We ran r²SCAN+rVV10 on adsorbed SiCl4 on an isolated S-deficient MoS2 monolayer, one out of every 16 upper-face S atoms being absent (molecular adsorption, coverage 0.72 nm⁻²) and found that its shortest adsorbate-surface Cl(ads)···S(surf) contact (non-bonded) is 3.71 angstrom and its largest adsorption-induced change in Si-Cl bond length is 0.005 angstrom.